formula, case, functional, remark, core-level Hf 4f7/2 binding-energy shift (relative to the substrate's own line) [eV]
fluorinated m-HfO₂(1̄11) at a coverage of 18.3 F atoms nm⁻², "surface Hf atom (bonded to 3 O and 4 F, and to F of the adsorbate; 2.0 Å below the adsorbate-free surface's top heavy atom) beside reacted SF4 (split into F3S (with no bond to the surface) and F (on Hf)), surface coverage 0.76 nm⁻²", HSE06 ΔSCF on r2SCAN+rVV10 geometries, "its lab check passed, but had no case like this; the surface is metastable, as it has a lower form; other products may be lower; less sure for a transition metal in a compound", 1.08